When tetragonal Cd₆S₃Se₂Te (P4/mmm) (at 8 GPa) is calculated with PBE+D3(BJ) (remark: doubtful), the N(E) within ~0.4 eV of EF is 0.136 states/eV per atom.
When rhombohedral AuSbSe₂ (R3m) (on the lattice of AuSbTe2) is calculated with DFT-r2SCAN, the N(E) within ~0.2 eV of EF is 0.255 states/eV per atom and the average Fermi velocity is 3.726 10⁵ m/s.
When SiO2 (Ima2) (-1.6% biaxial strain in the (001) plane) is calculated with DFT-PBEsol (remark: doubtful), the hole effective mass mh* harmonically averaged over directions is 3.464 m_0.
When cubic O₈SnZn₆ (Fm3̄m) is calculated with DFT (LDA), the crystal density is 6.908 g/cm³, the average nearest-neighbor distance is 2.085 Å, the lattice parameter a is 8.501 Å and the ⟨d⟩ from the Sn site to its 6 NNs is 2.038 Å.
As measured, C (diamond, Fd-3m) at ambient pressure has an electron mass of 0.386 m_e (single crystal, conductivity, time-resolved cyclotron resonance). When hexagonal diamond (carbon) (at 2 GPa) is calculated with DFT-PBEsol, the electron band mass is 0.37 m_0.
We ran HSE06@PBE on ellisite (AsS₃Tl₃) (R3m) (at 4 GPa) and found that its theoretical min. direct gap is 1.027 eV.
When 3R-lithium titanium disulfide is calculated with optB88-vdW, the N(E) within ~0.2 eV of EF is 0.579 states/eV per atom, the average Fermi velocity is 3.020 10⁵ m/s and the DOS spin polarization near EF is 20.35 %.
We ran PBE+D2 on orthorhombic Ge₂NbSc (Amm2) (remark: doubtful: it includes the strain energy of another functional's geometry) and found that its E_form is -0.39 eV per atom.
When rhombohedral N₇Nb₂Ta₂Zr₃ (R3m) (on the lattice of Ti3Ta2Nb2N7) is calculated with DFT-PBE, the average nearest-neighbor distance is 2.161 Å and the ⟨d⟩ from the Zr site to its 6 NNs is 2.204 Å.
When V7FeO12F4 (Amm2) is calculated with PBE+U, the E_form is -2.56 eV per atom.
We ran MACE-MPA-0 (machine-learned potential) on rhombohedral AgAl (R3̄m) and found that its atomic volume is 16.8 Å³/atom.
When trigonal NiPd (P3̄m1) (-3% biaxial strain in the (0001) plane, other dimensions held) is calculated with MEAM (force field), the energy relative to the unstrained structure is 38.67 meV per atom and the mean in-plane stress σ∥ (positive = tensile) is -17.37 GPa.
When trigonal N₃NbTi₂ (P3̄m1) is calculated with PET-MAD-S 1.6 (machine-learned potential), the C44 is 183.8 GPa, the Poisson's ratio νH in the Hill approximation is 0.281, the polycrystalline P-wave velocity is 8.281 km/s, the isotropic aggregate VS is 4.568 km/s and the ΘD (elastic) is 705.1 K.
When InGa2PAs2 (P3m1) is calculated with GFN1-xTB (tight binding), the atomic volume is 24.0 Å³/atom.
We ran DFT-PBE on trigonal AgCuSn₂ (P3̄m1) and found that its N(E) within ~0.4 eV of EF is 0.336 states/eV per atom.
When PdNi3Ge4 (Pm) is calculated with PW91, the N(E) within ~0.2 eV of EF is 0.294 states/eV per atom.